Within HSE06@PBE, a (001) film of HfZrO4 (about 8 Å thick ({101} on the underlying tetragonal axes)) is found to have a conduction band minimum below the vacuum level of 2.41 eV.

A two-dimensional (2D) nanosheet of BiInSe₃ (bismuth indium selenide) in C2/m (1L) was studied in HSE06@PBE, where its conduction band minimum below the vacuum level equals 4.90 eV.